Q: What does B3LYP give for In5SbPAs3 in P1 (remark: doubtful: it includes the strain energy of another functional's geometry)?
A: The mixing energy relative to In5P2As3 and In5Sb2As3 in the C2 structure is 16.16 meV per atom.